DFT-r2SCAN run on amorphous In-Ga-Zn oxide (In:Ga:Zn = 1:1:2), Zn atom (bonded to 4 O; 2.44 Å from the defect) at interstitial H (charge -1; as a hydroxyl; nearest metals Zn at 2.4 Å, Zn at 2.4 Å, Zn at 2.5 Å, Ga at 2.8 Å and In at 3.0 Å) (remark: not checked against measurements; a learned potential made the glass; it may ionize in a larger cell; metals trap two of the electrons, and in HSE06 such forms are almost never as stable as charge +1; without the cell's charged background, about 0.2 eV higher per unit of positive charge; with the core hole its sign may differ) finished: Zn 1s BE shift (initial state only) vs. mean Zn BE of the defect-free film = -0.26 eV, change in the atom's initial-state Zn 1s binding energy on introducing the defect = 0.08 eV
DFT-r2SCAN run on indium zinc oxide (amorphous, 1 In per 5 Zn), Zn atom (bonded to 4 O; 3.76 Å from the defect) at an O vacancy holding two H (charge 0; as two H on metals; the missing O was bonded to 3 In; nearest metals In at 2.0 Å, In at 2.3 Å, In at 2.8 Å, Zn at 3.5 Å and Zn at 3.6 Å) (remark: not checked against measurements; a learned potential made the glass; with the core hole its sign may differ) finished: Zn 1s BE shift (initial state only) vs. mean Zn BE of the defect-free film = -0.26 eV, change in the atom's initial-state Zn 1s binding energy on introducing the defect = 0.07 eV